With rSCAN, we obtain for Al₂MgO₆Sn (space group R3, #146) a calculated band gap of 4.1 eV.